formula; space group; functional; calculated minimum direct energy gap [eV]; calculated Eg^SOC [eV]
Cu2CdSnTe2Se2; Fmm2; hybrid DFT (HSE06); 0.49; 0.37